Calculated properties

## C6H8Na2O11S2 [P-1]
DFT-HSE06 results
calculated minimum direct energy gap: 4.46 eV
calculated fundamental gap including spin–orbit effects: 4.31 eV